Q: What does r2SCAN meta-GGA give for an O atom (bonded to 3 In and 1 Ga; 3.49 Å from the defect) at an O vacancy (charge 0; the missing O was bonded to 3 In and 1 Ga; nearest metals In at 1.5 Å, Ga at 1.8 Å, In at 2.6 Å, In at 2.7 Å and Ga at 3.2 Å) in low-density amorphous InGaZnO4 (5.53 g/cm³) (remark: such values missed their lab check; a learned potential made the glass; includes a lasting rearrangement of the glass)?
A: The ¹⁷O QCC (C_Q) is -2.45 MHz and the η (EFG) is 0.64.

Task: estimate the HSE06 on r2SCAN geometries result for an O atom (bonded to 4 In at 2.13 to 2.38 Å) in non-crystalline In–Ga–Zn oxide with [In]:[Ga]:[Zn] = 10:1:1 (quenched structure 4, no defects) (remark: such values missed their lab check; a learned potential made the glass; the sign means little, as η is near 1).
Answer: ¹⁷O QCC (C_Q) -3.00 MHz

Q: What does r2SCAN with semicore states give for an O atom (bonded to 3 In at 2.02 to 2.32 Å) in non-crystalline In–Ga–Zn oxide with [In]:[Ga]:[Zn] = 2:2:1 (quenched structure 3, no defects) (remark: such values missed their lab check; a learned potential made the glass)?
A: The ¹⁷O QCC (C_Q) is 4.48 MHz.

Task: estimate the LAK on r2SCAN geometries result for an O atom (bonded to 2 In and 1 Ga; 3.00 Å from the defect) at interstitial H (charge -1; as a hydroxyl; nearest metals Zn at 2.6 Å, Ga at 2.6 Å, Ga at 2.7 Å, In at 3.3 Å and In at 3.3 Å) in amorphous In-Ga-Zn oxide (In:Ga:Zn = 1:3:2) (remark: such values missed their lab check; a learned potential made the glass; metals trap two of the electrons, and in HSE06 such forms are almost never as stable as charge +1).
Answer: ¹⁷O QCC (C_Q) 4.87 MHz

Task: estimate the r2SCAN meta-GGA result for an O atom (bonded to 4 In; 3.10 Å from the defect) at an O vacancy holding two H (charge +2; as one H on metal and a hydroxyl; the missing O was bonded to 4 In; nearest metals In at 1.9 Å, In at 2.2 Å, In at 2.3 Å, In at 2.5 Å and In at 3.7 Å) in glassy In2O3 (remark: such values missed their lab check; a learned potential made the glass).
Answer: ¹⁷O QCC (C_Q) -2.27 MHz and η (EFG) 0.33

Task: estimate the LAK on r2SCAN geometries result for an O atom (bonded to 3 Ga; 2.67 Å from the defect) at an O vacancy (charge 0; the missing O was bonded to 3 Ga; nearest metals Ga at 1.3 Å, Ga at 1.8 Å, Ga at 1.9 Å, Ga at 3.2 Å and Ga at 3.4 Å) in glassy Ga2O3 (remark: such values missed their lab check; a learned potential made the glass; includes a lasting rearrangement of the glass).
Answer: ¹⁷O QCC (C_Q) 5.80 MHz

Task: estimate the HSE06 on r2SCAN geometries result for an O atom (bonded to 1 Ga and 3 Zn; 2.63 Å from the defect) at an O vacancy holding one H (charge -1; as H on metal; the missing O was bonded to 1 Ga and 3 Zn; nearest metals Ga at 1.7 Å, Zn at 2.0 Å, Zn at 2.5 Å, Zn at 2.6 Å and Zn at 3.3 Å) in non-crystalline In–Ga–Zn oxide with [In]:[Ga]:[Zn] = 1:1:4 (remark: such values missed their lab check; a learned potential made the glass; it may ionize in a larger cell; metals trap two of the electrons, and in HSE06 such forms are almost never as stable as charge +1; includes a lasting rearrangement of the glass).
Answer: ¹⁷O QCC (C_Q) -3.05 MHz

Task: estimate the HSE06 on r2SCAN geometries result for an O atom (bonded to 1 In, 1 Ga and 1 Zn; 2.86 Å from the defect) at an O vacancy holding one H (charge +1; as H on metal; the missing O was bonded to 1 In, 1 Ga and 1 Zn; nearest metals Ga at 1.8 Å, Zn at 2.0 Å, In at 2.5 Å, Zn at 3.3 Å and In at 3.8 Å) in non-crystalline In–Ga–Zn oxide with [In]:[Ga]:[Zn] = 5:1:6 (remark: such values missed their lab check; a learned potential made the glass).
Answer: ¹⁷O QCC (C_Q) -4.38 MHz

Task: estimate the HSE06 on r2SCAN geometries result for an O atom (bonded to 1 In, 1 Ga and 1 Zn; 2.21 Å from the defect) at an O vacancy holding one H (charge +1; as H on metal; the missing O was bonded to 2 Ga and 1 Zn; nearest metals Ga at 1.8 Å, Zn at 2.1 Å, Ga at 2.3 Å, Zn at 2.9 Å and In at 3.2 Å) in non-crystalline In–Ga–Zn oxide with [In]:[Ga]:[Zn] = 2:1:2 (remark: such values missed their lab check; a learned potential made the glass).
Answer: ¹⁷O QCC (C_Q) 4.81 MHz

Task: estimate the r2SCAN meta-GGA result for an O atom (bonded to 3 In; 3.57 Å from the defect) at an O vacancy holding one H (charge -1; as H on metal; the missing O was bonded to 2 In and 1 Ga; nearest metals In at 2.0 Å, In at 2.3 Å, Ga at 2.4 Å, Ga at 3.0 Å and Zn at 3.5 Å) in non-crystalline In–Ga–Zn oxide with [In]:[Ga]:[Zn] = 3:1:2 (remark: such values missed their lab check; a learned potential made the glass; metals trap two of the electrons, and in HSE06 such forms are almost never as stable as charge +1).
Answer: ¹⁷O QCC (C_Q) 5.80 MHz and η (EFG) 0.32

Q: What does HSE06 on r2SCAN geometries give for an O atom (bonded to 1 Ga and 3 Zn; 2.33 Å from the defect) at interstitial H (charge -1; as H on metal; nearest metals In at 1.8 Å, Zn at 1.9 Å, Zn at 1.9 Å, Zn at 2.3 Å and Ga at 3.2 Å) in non-crystalline In–Ga–Zn oxide with [In]:[Ga]:[Zn] = 2:1:1 (remark: such values missed their lab check; a learned potential made the glass; usually not the lowest form at this charge)?
A: The ¹⁷O QCC (C_Q) is 3.86 MHz.

Task: estimate the HSE06 on r2SCAN geometries result for an O atom (bonded to 2 In and 2 Zn; 2.96 Å from the defect) at interstitial H (charge -1; as H on metal; nearest metals Zn at 1.7 Å, In at 1.8 Å, In at 3.1 Å, Zn at 3.1 Å and In at 3.3 Å) in amorphous indium-zinc oxide (1:1 In:Zn) (remark: such values missed their lab check; a learned potential made the glass; usually not the lowest form at this charge; includes a lasting rearrangement of the glass).
Answer: ¹⁷O QCC (C_Q) 1.43 MHz

Q: What does r2SCAN meta-GGA give for an O atom (bonded to 1 In and 2 Ga; 3.19 Å from the defect) at interstitial H (charge +1; as a hydroxyl; nearest metals In at 2.3 Å, In at 2.5 Å, In at 2.6 Å, Ga at 2.6 Å and In at 3.2 Å) in amorphous In-Ga-Zn oxide (In:Ga:Zn = 5:1:3) (remark: such values missed their lab check; a learned potential made the glass)?
A: The ¹⁷O QCC (C_Q) is 4.71 MHz and the η (EFG) is 0.14.

Q: What does LAK on r2SCAN geometries give for an O atom (bonded to 3 In and 1 Ga; 3.31 Å from the defect) at an O vacancy (charge +2; the missing O was bonded to 2 In, 1 Ga and 1 Zn; nearest metals Zn at 2.1 Å, In at 2.4 Å, Ga at 2.5 Å, In at 2.7 Å and Zn at 3.3 Å) in non-crystalline In–Ga–Zn oxide with [In]:[Ga]:[Zn] = 3:1:1 (remark: such values missed their lab check; a learned potential made the glass; includes a lasting rearrangement of the glass)?
A: The ¹⁷O QCC (C_Q) is -1.02 MHz.

Q: What does r2SCAN meta-GGA give for an O atom (bonded to 4 Ga at 1.91 to 2.05 Å) in amorphous indium-gallium oxide (3:1 In:Ga) (quenched structure 1, no defects) (remark: such values missed their lab check; a learned potential made the glass)?
A: The ¹⁷O QCC (C_Q) is 2.63 MHz and the η (EFG) is 0.30.

Task: estimate the HSE06 on r2SCAN geometries result for an O atom (bonded to 3 In and 1 Ga; 2.54 Å from the defect) at interstitial H (charge -1; as a hydroxyl; nearest metals In at 2.6 Å, In at 2.7 Å, Ga at 2.8 Å, In at 2.8 Å and In at 3.0 Å) in amorphous indium-gallium oxide (1:1 In:Ga) (remark: such values missed their lab check; a learned potential made the glass; the structure isn't a minimum in HSE06; metals trap two of the electrons, and in HSE06 such forms are almost never as stable as charge +1; includes a lasting rearrangement of the glass).
Answer: ¹⁷O QCC (C_Q) -2.35 MHz

Q: What does r2SCAN meta-GGA give for an O atom (bonded to 1 In, 1 Ga and 1 Zn; 3.94 Å from the defect) at an O vacancy holding two H (charge +2; as one H on metal and a hydroxyl; the missing O was bonded to 2 In, 1 Ga and 1 Zn; nearest metals Zn at 2.0 Å, Ga at 2.1 Å, In at 2.5 Å, In at 2.9 Å and Ga at 3.2 Å) in non-crystalline In–Ga–Zn oxide with [In]:[Ga]:[Zn] = 1:2:1 (remark: such values missed their lab check; a learned potential made the glass)?
A: The ¹⁷O QCC (C_Q) is 4.67 MHz and the η (EFG) is 0.65.

Q: What does LAK on r2SCAN geometries give for an O atom (bonded to 3 In and 1 Zn; 3.09 Å from the defect) at an O vacancy holding two H (charge +2; as one H on metal and a hydroxyl; the missing O was bonded to 3 In and 1 Zn; nearest metals Zn at 1.9 Å, In at 2.0 Å, In at 2.3 Å, In at 2.9 Å and Zn at 3.7 Å) in amorphous In-Ga-Zn oxide (In:Ga:Zn = 1:1:2) (remark: such values missed their lab check; a learned potential made the glass)?
A: The ¹⁷O QCC (C_Q) is -2.09 MHz.

Task: estimate the LAK on r2SCAN geometries result for an O atom (bonded to 3 In and 1 Zn; 3.88 Å from the defect) at interstitial H (charge -1; as H on metal; nearest metals In at 1.8 Å, Zn at 2.3 Å, In at 2.8 Å, Zn at 3.0 Å and Zn at 3.1 Å) in non-crystalline In–Ga–Zn oxide with [In]:[Ga]:[Zn] = 4:2:3 (remark: such values missed their lab check; a learned potential made the glass; usually not the lowest form at this charge).
Answer: ¹⁷O QCC (C_Q) -1.83 MHz